First-principles data

Within transition-state theory on r2SCAN+rVV10, the reaction Si-H* + MgCp2 → Si-Mg(C5H5)* + CpH (ligand exchange on a hydrogen-ended surface) on H-passivated Si(111) with a single H on every outermost Si atom (simulation cell of area 1.15 nm²) (remark: not checked against measurements) is found to have a log10 of the rate constant of crossing the barrier in s⁻¹ (from the adsorbed state, 100 °C) of -6.2, a log10 of the rate constant of crossing the barrier in s⁻¹ (from the adsorbed state, 200 °C) of -2.2, a log10 of the rate constant of crossing the barrier in s⁻¹ (from the adsorbed state, 300 °C) of 0.5 and a log10 of the rate constant of crossing the barrier in s⁻¹ (from the adsorbed state, 400 °C) of 2.4.
The etch step (*O)3Si(CH3) + HF(g) + H2O(g) → (*O)2SiF(CH3) + *OH + H2O(g) (HF breaking the Si-O back bond, with H2O as the proton's relay) on α-cristobalite SiO2 cut along the (101) plane and hydroxylated to 4.9 Q³ Si–OH groups per nm² (in-plane cell area of 1.63 nm²) was studied in transition-state theory on rev-vdW-DF2//r2SCAN+rVV10 (remark: r2SCAN+rVV10 missed its lab check on barriers; the products lie above the transition state), where its log10 of the rate constant of crossing the barrier in s⁻¹ (from the adsorbed state, 25 °C) equals -16.8, its log10 of the rate constant of crossing the barrier in s⁻¹ (from the adsorbed state, 250 °C) equals -4.2 and its log10 of the rate constant of crossing the barrier in s⁻¹ (from the adsorbed state, 600 °C) equals 2.5.